Computed values

crystal  symmetry  functional  calculated E_g [eV]
CaZnP  C2/m  DFT-HSE06  1.14
AlGa2NiRu2Ti2Hf  No. 38  DFT-PBEsol  0.00